First-principles data

Compound	System	Theory	Remark	Result
unsupported (-111) nanosheet comprising 6 cationic layers of m-HfO<sub>2</sub> (P21/c)	with 2 H2O taken up on each face, doped with 2 La for Hf and 1 O vacancy per 44 Å² cell, dopants in the outermost cation layer	r²SCAN+rVV10	not checked against measurements; includes a lasting rearrangement of the host	average effective coordination number of La 5.8; avg. bond length (La) 2.391 Å; average Bader effective charge of La 2.16 e; smallest lanthanum–lanthanum spacing 3.64 Å; distance from the O vacancy to the nearest La atom 3.47 Å; mean bond-vector change far from the dopant atoms 0.01 Å
unsupported (111) nanosheet comprising 6 cationic layers of m-Hf<sub>0.5</sub>Zr<sub>0.5</sub>O<sub>2</sub> (P21/c)	Hf and Zr in alternate planes, bare, doped with 1 La for Hf and 1 interstitial H per 49 Å² cell, dopants in the outermost cation layer	r²SCAN+rVV10	not checked against measurements	average effective coordination number of La 5.8; avg. bond length (La) 2.431 Å; average Bader effective charge of La 2.18 e; shortest interatomic distance between La and H 3.14 Å; mean bond-vector change far from the dopant atoms 0.01 Å